Computed values

With LAK with a full core hole on r2SCAN geometries, we obtain for an O atom (of a hydroxyl; neighbours Ga at 1.88 Å (which has 4 O), In at 2.24 Å (6 O), Zn at 2.25 Å (5 O); H at 1.001 Å; 1.0 Å from the defect) at interstitial H (charge +1; as a hydroxyl; nearest metals Ga at 2.3 Å, Ga at 2.7 Å, Zn at 2.7 Å, In at 2.8 Å and Zn at 3.0 Å) in amorphous InGaZnO4 cooled from the melt at 270 K/ps (1 eV broadening, energy scale calibrated to ZnO's measured peak) (remark: not checked against measurements; a learned potential made the glass) a cross section at the 1st of 3 maxima in the O K-edge NEXAFS spectrum of 0.95 Mb, an O K-edge XAS peak cross-section (peak 2 of 3) of 1.55 Mb and an O K-edge XANES peak cross-section (peak 3 of 3) of 0.80 Mb.